1. BiFeO3 (space group P63cm): r2SCAN+rVV10 calculated energy band gap 1.27 eV
2. MnSi2Ta (space group Pnma, no. 62): r2SCAN enthalpy of formation -0.45 eV/atom
3. B4F8O5Sb2 (space group P1, no. 1): diffusion Monte Carlo on cohesion (with LDA's fixed nodes, against r2SCAN+rVV10) cohesive energy correction ΔE_coh from diffusion quantum Monte Carlo -0.11 eV/atom
4. MgHf2Ta2C2 (space group P-3m1): r2SCAN ρ_calc 11.37 g/cm^3, decomposition energy ΔEd (compound minus competing phases) 54 meV per atom, cohesive energy per atom 7.10 eV/atom, D(EF) 0.37 per eV per atom
5. BaAgZnO3 (space group C2/m): r2SCAN ρ_calc 6.61 g/cm^3, decomposition energy ΔEd (compound minus competing phases) 144 meV per atom, cohesive energy per atom 3.97 eV/atom, D(EF) 0.05 per eV per atom
6. C2CaO6Sn (space group P21/c, no. 14): r2SCAN atomic volume 12.7 Å3/atom
7. Ga3Li2NiPt6 (space group I4/mmm, no. 139): PBEsol magnetic moment per atom 0.00 μB/atom
8. olivine cobalt(III) phosphate: r2SCAN+U enthalpy of formation -1.90 eV/atom